First-principles data

glassy Se0.59Ge0.26As0.15 by r²SCAN+rVV10 (remark: a learned potential made the glass; this method failed its lab check; its conductivities tend to be low) → Allen–Feldman thermal conductivity κAF at T = 100 K 0.134 W m-1 K-1, Allen–Feldman thermal conductivity κAF at T = 150 K 0.144 W m-1 K-1, Allen–Feldman thermal conductivity κAF at T = 200 K 0.148 W m-1 K-1, Allen–Feldman thermal conductivity κAF at T = 250 K 0.150 W m-1 K-1, Allen–Feldman thermal conductivity κAF at T = 400 K 0.153 W m-1 K-1, Allen–Feldman thermal conductivity κAF at T = 500 K 0.153 W m-1 K-1